r²SCAN molecular dynamics predicts that the recoil ejection of AlF2 from the surface of fluorinated α-Al2O3(0001), with 15.3 bridging F per nm², then modified (O replaced by 2 F: 1.5 per nm²) (kick along the outward normal to the group AlF2 as a whole, which has 3 Al-F bonds to the surface and whose Al lies 1.10 Å below the highest atom, 1.37 nm² cell at 0 K, one trajectory after a recoil of 11.42 eV) has a kinetic energy of the AlF2 along the normal (at 94.11 fs) of 2.15 eV.